compound; symmetry; method; remark; net spin moment [μB per atom]
Co5 Mg1 Ni4 Y2; #160; r²SCAN; the magnetic order is undecided; 0.7
LiGaSi2As4; I-4; r²SCAN; -; 0.0
Na2 O15 V6; #11; r²SCAN+U; -; 0.0
Hf1 Mn3 Nb1 Zn1; #186; r²SCAN; -; 0.0
Ge1 Hf2 Ni1 Te5; #166; r²SCAN+rVV10; the magnetic order is undecided; 0.0
HfHO; P4/nmm; r²SCAN+rVV10; -; 0.0
F5 Ge1 I1 Sc1; #8; r²SCAN+rVV10; -; 0.0
FeN; P63/mmc; r²SCAN; -; 0.0
Ge7 Zr1; #13; r²SCAN; -; 0.0
F8 Se1 Ti1; #14; r²SCAN+rVV10; -; 0.0
BiScSe3; R-3; r²SCAN+rVV10; -; 0.0
FeO2; P42/mnm; revTPSS; -; 0.0